First-principles data

vdW-DF-cx run on orthorhombic TiSi [No. 65], (010) surface, 8.4 Å film (remark: doubtful: it includes the strain energy of another functional's geometry) finished: E_surf = 1.52 J/m^2
GGA-PBE run on orthorhombic MoGeSi [No. 62], (100) surface, 6.2 Å film (remark: doubtful: it includes the strain energy of another functional's geometry) finished: E_surf = 1.95 J/m^2
SCAN run on monoclinic Ge2SiC3 [No. 8], (010) surface, 4.8 Å film (remark: doubtful: it includes the strain energy of another functional's geometry) finished: E_surf = 1.27 J/m^2
GGA-PBEsol run on α-GaLiO2, (11-20) surface, 5.8 Å film finished: E_surf = 1.58 J/m^2
LDA run on alpha-Ti, (11-20) surface, 8.8 Å film (remark: doubtful: it includes the strain energy of another functional's geometry) finished: E_surf = 2.20 J/m^2 [lab value: Ti (P63/mmc): mean surface energy = 1.7 J/m²]
LDA run on L12 InAg3, (111) surface, 9.6 Å film finished: E_surf = 1.07 J/m^2
GGA-PBE run on monoclinic Co2GeSi [No. 4], (100) surface, 4.5 Å film finished: E_surf = 1.41 J/m^2
r²SCAN run on alpha-quartz BeF2, (0001) surface, 5.2 Å film finished: E_surf = 0.95 J/m^2
GGA-PBEsol run on clinopyroxene MgGeO3, (001) surface, 7.6 Å film finished: E_surf = 1.37 J/m^2
MACE-MPA-0 (machine-learned potential) run on orthorhombic Co3Fe [No. 47], (110) surface, 4.0 Å film finished: E_surf = 2.02 J/m^2
PET-OMAD-S (machine-learned potential) run on Ag [R-3m], (0001) surface, 14.2 Å film finished: E_surf = 0.96 J/m^2 [lab value: Ag (Fm-3m): mean surface energy = 1.1 J/m²]
WC run on wurtzite InAs [No. 186], (10-10) surface, 14.9 Å film (remark: doubtful: it includes the strain energy of another functional's geometry) finished: E_surf = 0.47 J/m^2 [lab value: InAs (F-43m): surface energy = 0.43 J/m² (single crystal, (110) face, indentation)]
PBEsol+D3(BJ) run on monoclinic Ga4InPSb4 [No. 8], (010) surface, 8.6 Å film (remark: doubtful: it includes the strain energy of another functional's geometry) finished: E_surf = 0.80 J/m^2
GGA-PBE run on wurtzite MgTe, (10-10) surface, 15.8 Å film finished: E_surf = 0.32 J/m^2
GGA-PBEsol run on Cu [Fm-3m], (110) surface, 8.8 Å film finished: E_surf = 1.89 J/m^2 [lab value: Cu (Fm-3m): mean surface energy = 1.65 J/m² (solid-vapour)]
PET-MAD-S 1.6 (machine-learned potential) run on orthorhombic Fe2SiP [No. 26], (010) surface, 5.9 Å film finished: E_surf = 3.58 J/m^2